First-principles data

Q: What does DFT-LDA give for a S_Cl center in CsCl (cesium chloride) [No. 65] (under -3% of biaxial strain in the (110) plane, 6.25% S)?
A: The total magnetization of the cell is 0.999 μ_B and the maximum site-projected spin moment is 0.469 μ_B.

Task: estimate the r²SCAN result for a Ge_Si center in B20 cobalt monosilicide (1 in 16).
Answer: calculated highest occupied to lowest unoccupied eigenvalue gap 0.000 eV

Task: estimate the PBE+D3(BJ) result for B2S2Te [No. 164].
Answer: mean atomic volume 16 Å³ per atom

Q: What does PBE+D3 give for a V_Hg (q = 0) center in LiHg [No. 166] (32-atom cell)?
A: The density of states N(E) averaged over approximately EF ± 0.4 eV is 0.333 states/eV per atom.

Q: What does MACE-MPA-0 (machine-learned potential) give for Li2TaNbO6 [No. 146]?
A: The mixing energy relative to LiNbO3 and LiTaO3 in the R3c structure is -5.426 meV/atom.

When the (110) surface of GaP (F-43m) is measured, the surface energy is 1.9 J/m² (zinc-blende, (110) face).
Task: estimate the r²SCAN+rVV10 result for the (110) surface of zinc-blende GaP [F-43m] (15.6 Å film).
Answer: specific surface energy 1.1 J/m^2

Task: estimate the GGA-PBEsol result for Mg3Zn3TeSe5 [P31m].
Answer: mean atomic volume 25 Å³ per atom

Experimentally, NiSi (Pnma) has a work function of 4.82 eV.
Task: estimate the GGA-PBEsol result for a (001)-oriented surface of MnP-type nickel monosilicide (11.2 Å film).
Answer: electron work function 4.3 eV

Task: estimate the GGA-PBEsol result for ordered Al0.5In0.5N [No. 115].
Answer: mean atomic volume 13 Å³ per atom

Task: estimate the GGA-PBE result for a (100)-oriented surface of Si5C [No. 44] (7.1 Å film) (remark: doubtful).
Answer: density of states N(E) averaged over approximately EF ± 0.2 eV 0.138 states/eV per atom

Q: What does PBE+D3 give for ordered Cs0.5Rb0.5O [No. 44]?
A: The harmonic mean of the directional hole effective masses is 1.987 mₑ.

Task: estimate the GGA-PBE result for Al substituting for Si (site 1 of 2) in HfZrSi2O8 [I-4m2] (1 in 6).
Answer: unit-cell parameter a 6.660 Å, unit-cell edge length c 6.071 Å, average of the 4 shortest interatomic distances from the doping site 1.743 Å and ΔV_atom/V_atom 1.223 %

Task: estimate the GGA-PBEsol result for Ga4ScAl3O12 [No. 1].
Answer: harmonic mean of the directional hole effective masses 3.746 mₑ and mixing energy relative to GaAlO3 and GaScO3 in the Cm structure -9.262 meV/atom

Task: estimate the PBE+D3(BJ) result for 1T-hafnium diselenide.
Answer: isotropic shear modulus μ (Hill approximation) 27.26 GPa, VRH Young's modulus 65.70 GPa, elastic stiffness constant C11 121.8 GPa, elastic stiffness constant C12 23.95 GPa, elastic stiffness constant C13 8.99 GPa and elastic stiffness constant C33 46.58 GPa

Q: What does DFT-LDA give for an Al_Si center in Mg2GeSiN4 [No. 7] (1 in 4)?
A: The calculated largest energy gap near the Fermi level is 3.413 eV and the calculated highest occupied to lowest unoccupied eigenvalue gap is 0.000 eV.

In the lab, Zr3Si (P42/n) shows a = 11.01, c = 5.45 Å (Ti3P type).
Q: What does r²SCAN give for Zr3Si [No. 86]?
A: The unit-cell parameter a is 11.03 Å, the unit-cell edge length c is 5.444 Å, the crystal density is 6.058 g/cc, the mean nearest-neighbour distance is 2.769 Å and the shortest interatomic distance is 2.754 Å.